Computed values

We ran r2SCAN on a sheet of InBiSb4Se6Te3 and found that its E_mix (reference: Bi2Sb4Se6Te3 and In2Sb4Se6Te3 sheets of the same type) is 1.875 meV/atom.